First-principles data

Within optB88-vdW//rev-vdW-DF2, *NH₂N → *NH₂ + *N over Rh(100) (remark: not checked against measurements) is found to have a reaction energy (each species adsorbed separately) of -1.43 eV.
the reaction CH3OH* → CH3* + OH* on Ru(0001) precovered with 3.1 Me-amd per nm² (1.59 nm² cell, Me-amd: N,N'-dimethylacetamidinate) was studied in RPBE//rev-vdW-DF2 (remark: not checked against measurements), where its reaction energy (each species adsorbed separately) equals 0.57 eV.
Within HSE06-D3(BJ)//r2SCAN+rVV10, the etch step (*Ge)2(*GeH)Ge• + Br2(g) → (*Ge)2(*GeH)GeBr + Br(g) (the dangling bond taking Br from Br2) on Ge(100)(2×1) with two H atoms per dimer (one on each Ge) (1.28 nm² supercell) (remark: not checked against measurements; other bonds change too; without the halogen atom's spin-orbit coupling) is found to have a reaction energy (from the separated reactants to the separated products) of -1.17 eV and a reaction energy (from the separated reactants to the adsorbed products, before desorption) of -2.37 eV.
Within optB88-vdW//rev-vdW-DF2, Al–I bond scission in AlI* to give Al* and I* on Al-terminated NiAl(100) (remark: this method puts whole depositions too far uphill) is found to have a reaction energy (each species adsorbed separately) of -0.44 eV.